Calculated properties

| crystal | space group | case | theory | remark | result |
|---|---|---|---|---|---|
| Mn2Ir3Ni3 | P4mm | - | PBEsol | - | mean density of states in a window of roughly ±0.2 eV centred on E_F 0.873 states/eV per atom; spin polarization ratio near the Fermi energy 18.42 %; highest spin magnetic moment among all atomic sites 2.729 Bohr magnetons |
| ScInSb2Te6 | - | 2D form | MS2 | doubtful | IP 4.86 eV |
| BaSi (barium monosilicide) | Cmcm | under 0.5 GPa pressure | PBEsol | - | mean density of states in a window of roughly ±0.2 eV centred on E_F 0.334 states/eV per atom |
| Li2PbMgAsPO8 | P3 | - | mBJ | - | calculated smallest direct gap 6.135 eV |
| TlP (thallium phosphide) | Pm-3m | - | PBEsol | - | mean density of states in a window of roughly ±0.2 eV centred on E_F 0.606 states/eV per atom |
| W2GeSi3 | Amm2 | uniaxial [100] strain of -2% | PBE | - | length of lattice vector a 4.515 Å; lattice parameter b 4.620 Å; c 8.005 Å; ρ_calc 10.43 g/cc; mean nearest-neighbour (NN) spacing 2.610 Å; minimum distance from W to its nearest neighbors 2.596 Å |
| KRbAu2O4 | Amm2 | - | PBEsol | - | calculated bandgap energy 1.37 eV |
| VCuCl2F | P2/m | - | PET-OMat-S (machine-learned potential) | - | largest normal-mode wavenumber at the simulation cell's Brillouin-zone center 511.9 cm-1 |
| InGa3Se2S2 | P3m1 | at 1 GPa | optB86b-vdW | - | conduction-band effective mass 0.13 m_e |
| ZrNbSi2 | Pmmm | under 5 GPa pressure | PBEsol | - | volume 15.9 Å³ per atom |
| SnGePb6 | P-42m | -0.75% isotropic strain within the (001) plane | PET-MAD-S 1.6 (machine-learned potential) | - | total energy per atom referenced to zero strain 0.575 meV per atom; half-trace of the in-plane stress tensor (compression negative) -0.314 GPa |
| MoS2 (molybdenum(IV) sulfide) | - | 2D form, uniaxially strained in-plane by +0.5%, normal to a shortest lattice vector | PBE | - | lowest q = 0 optical phonon frequency ν_opt (minus sign if imaginary) 275.5 cm-1 |
| TlPbCl2Br | Pmma | under 6 GPa pressure | PBEsol | - | volume 25.2 Å³ per atom |
| CuTaO3 | R-3c | - | r2SCAN | doubtful | harmonic mean of the directional hole effective masses 2.685 m_e |
| TlGaTe2 (thallium gallium telluride) | - | 2D form, in-plane uniaxial ε = +1.5%, ⊥ shortest lattice translation, other dimensions kept constant | HSE06@PBE | - | calculated smallest direct gap 1.228 eV |
| Na2AuP | Cmcm | uniaxial [001] strain of -0.5% | HSE06@PBE | - | calculated smallest direct gap 0.814 eV |